Task: estimate the PBEsol result for Ba2CuPt3Sn4 [No. 115].
Answer: average volume per atom 23 Å3/atom

Task: estimate the PBEsol result for Co3Cu2Ti2 [No. 160].
Answer: average volume per atom 12 Å3/atom

Task: estimate the r2SCAN result for Al3Hf2Ru [No. 194].
Answer: average volume per atom 17 Å3/atom

Q: What does PET-OMat-S (machine-learned potential) give for CMgTi2 [No. 166]?
A: The average volume per atom is 15 Å3/atom.

Task: estimate the MACE-MPA-0 (machine-learned potential) result for C5Si2Ti2V [No. 156] (biaxial ε_∥ = +3%, (11-20) plane).
Answer: average volume per atom 12 Å3/atom

Q: What does MACE-MPA-0 (machine-learned potential) give for As2Mg4NaP [No. 123]?
A: The average volume per atom is 24 Å3/atom.

Q: What does PBEsol give for O12TaY6 [No. 148]?
A: The average volume per atom is 13 Å3/atom.

Task: estimate the r2SCAN result for Al2NbO8Ta [No. 30] (pressurized to 12 GPa).
Answer: average volume per atom 10 Å3/atom

Task: estimate the PBEsol result for MnRh2WO8 [Cmmm] (-2.4% biaxial strain in the (100) plane).
Answer: average volume per atom 10 Å3/atom

Q: What does r²SCAN+D3(BJ) give for ordered MoSe1.5Te0.5 [No. 2] (P-1 ordering, 46% unlike pairs)?
A: The average volume per atom is 22 Å3/atom.

Task: estimate the PBEsol result for Al3CuIr3 [No. 160] (biaxial ε_∥ = -2.4%, (10-10) plane).
Answer: average volume per atom 14 Å3/atom

Task: estimate the LDA result for AlMo4 [No. 87].
Answer: average volume per atom 15 Å3/atom

Q: What does r2SCAN give for Mg2PbS3 [No. 164]?
A: The average volume per atom is 20 Å3/atom.

Q: What does EAM (force field) give for Cu2FePd [No. 119]?
A: The average volume per atom is 13 Å3/atom.

Q: What does PBEsol give for Fe4MnNiPd4 [No. 99]?
A: The average volume per atom is 13 Å3/atom.

Q: What does LDA give for InIr7 [No. 225]?
A: The average volume per atom is 14 Å3/atom.